Simulation summary

Task: estimate the MACE-MPA-0 (machine-learned potential) result for a Sc-on-Ca substitution (Sc_Ca) in CaCu2O3 [Pmmn] (1 of 8 replaced).
Answer: substitution energy -1.7 eV

Task: estimate the HSE06 result for a Zn-on-Fe substitution (Zn_Fe) in KLaFe2O6 [P4/mmm] (1 of 8 replaced) (remark: doubtful: it includes the strain energy of another functional's geometry).
Answer: substitution energy 2.2 eV

Q: What does r2SCAN+rVV10 give for Cr8N [P42/mnm] (remark: doubtful: the cells may be in different spin or electronic states, so their differences needn't come from the stated change)?
A: The density of states within about 0.4 eV of the Fermi level is 0.877 states/eV per atom.

Q: What does r2SCAN give for a neutral missing Se atom (v_Se) (site 3 of 4) in HgZnSe2 [P1] (32 atoms per supercell, pure elements as reference)?
A: The formation energy is 1.8 eV.

Q: What does PBEsol give for P substituting for Se in Hg4SeTe3 [Pmn21] (1 in 4)?
A: The substitution energy is 1.0 eV.

Q: What does PET-OMat-S (machine-learned potential) give for the (11-20) surface of Bi2AsS [R-3m] (4.0 Å film)?
A: The surface energy is 0.2 J/m².

Q: What does HSE06 give for the (10-10) facet of Sr2MgS3 [P-3m1] (7.0 Å thick film)?
A: The surface energy is 0.8 J/m².

Q: What does r2SCAN give for a neutral missing Pt atom (v_Pt) (4-fold site) in LaPt6Ge3Si [P-6m2] (33 atoms per supercell, pure elements as reference)?
A: The formation energy is 1.0 eV.

Q: What does r2SCAN give for a neutral O interstitial in MnCu3Te4 [P-43m] (32-atom cell, from the pure elements)?
A: The formation energy is 0.7 eV.

Q: What does r2SCAN give for the (100) facet of LaAuO3 [P21/m] (7.6 Å thick film)?
A: The electron affinity is 2.4 eV.

Task: estimate the r2SCAN result for AlIn2GaP3Sb [Pm].
Answer: volume 25 Å³ per atom

Q: What does PBEsol give for a neutral missing Ag atom (v_Ag) in BaSrAg2Zn2 [P-3m1] (24 atoms per supercell, pure elements as reference)?
A: The formation energy is 0.8 eV.